BLYP gives the (100) facet of Ga5PAs2Sb2 in Imm2, no. 44 (6.3 Å thick film) (remark: doubtful: it includes the strain energy of another functional's geometry) a surface energy σ of 0.4 J m-2. r²SCAN gives the (001) facet of CaC2 in I4/mmm, no. 139 (6.3 Å thick film) a surface energy σ of 0.7 J m-2. CHGNet 0.3.0 (machine-learned potential) predicts that the (010) facet of MgZn2SeTe2 in Imm2, no. 44 (6.4 Å thick film) has a surface energy σ of 0.2 J m-2. PBE gives the (11-20) facet of NiFe in P-6m2, no. 187 (7.5 Å thick film) a surface energy σ of 2.2 J m-2.